First-principles data

With PBE, we obtain for AlAs [F-43m] (on the lattice of AlP) a direction-averaged hole mass m_h (harmonic mean) of 0.276 m0.

Calculations on monoclinic SnGe₃Si₂N₈ [Pm] (+1.5% biaxial strain in the (001) plane, other dimensions held) with PBE+D3(BJ) yield a direction-averaged hole mass m_h (harmonic mean) of 1.815 m0, a strain-induced change in total energy of 5.358 meV per atom and a half-trace of the in-plane stress tensor (compression negative) of 4.505 GPa.

Calculations on monoclinic magnesium metagermanate (MgGeO₃) [Cm] (on the lattice of MgSiO3) with PBE (remark: doubtful: the gap is so narrow that the bands may be inverted) yield a direction-averaged hole mass m_h (harmonic mean) of 1.080 m0.

With PBE, we obtain for orthorhombic InGaN₂ [Pmn2₁] (-2% biaxial strain in the (001) plane) a direction-averaged hole mass m_h (harmonic mean) of 0.147 m0, a strain-induced change in total energy of 11.16 meV per atom and a half-trace of the in-plane stress tensor (compression negative) of -6.561 GPa.

Calculations on rhombohedral InBiC₃N₆ [R3c] with PBEsol yield a direction-averaged hole mass m_h (harmonic mean) of 2.355 m0.

With r2SCAN, we obtain for tetragonal Sn₄ZnS₅ [I4/mmm] (remark: doubtful: the gap is so narrow that the bands may be inverted) a direction-averaged hole mass m_h (harmonic mean) of 0.248 m0.

Calculations on monoclinic Sn₂GeSiN₄ [Cm] with vdW-DF yield a direction-averaged hole mass m_h (harmonic mean) of 0.617 m0.

Calculations on monoclinic CuTe₂Br [P2₁/c] (on the lattice of CuTe2I) with LDA yield a direction-averaged hole mass m_h (harmonic mean) of 1.477 m0.

With r2SCAN, we obtain for cubic HfZr₃S₈ [P4̄3m] (remark: doubtful) a direction-averaged hole mass m_h (harmonic mean) of 0.857 m0.

Calculations on rhombohedral Li₂ZrWO₆ [R3] with PBEsol yield a direction-averaged hole mass m_h (harmonic mean) of 2.290 m0.

Calculations on YSc2BN4 [Cm] (at 6 GPa) with PBEsol yield a direction-averaged hole mass m_h (harmonic mean) of 0.705 m0.

With PBE, we obtain for trigonal LuYO₃ [P3m1] (at 10 GPa) a direction-averaged hole mass m_h (harmonic mean) of 0.937 m0.